First-principles data

With r2SCAN ΔSCF on r2SCAN+rVV10 geometries, we obtain for a surface Al atom (bonded to 9 Al, and to Al of the adsorbate; 0.1 Å below the adsorbate-free surface's top heavy atom; one of 2 alike) beside the adsorbed product of the step AlCl3 → AlCl2* + Cl* on bare Al(111) (coverage 0.91 per nm²) (remark: its lab check passed, but had no case like this; the product may have lower forms) an Al 2p3/2 core-level binding energy (CLBE, Fermi-level reference, aligned to one measured peak) of 72.37 eV, a ΔEB(Al 2p3/2) relative to the substrate line of -0.28 eV, an initial-state contribution to the substrate-referenced aluminum 2p3/2 binding-energy shift of -0.30 eV and a relaxation contribution to the Al 2p3/2 chemical shift with respect to the substrate peak of 0.02 eV.